r²SCAN run on GdNbSiN4 (No. 9) finished: ρ = 5.42 g cm⁻³, energy relative to the most stable decomposition products = 66 meV/atom, cohesive energy = 6.26 eV atom⁻¹
r2SCAN+rVV10 run on GeIrF8 (No. 152) finished: ρ = 5.83 g cm⁻³, energy relative to the most stable decomposition products = 7 meV/atom, cohesive energy = 3.95 eV atom⁻¹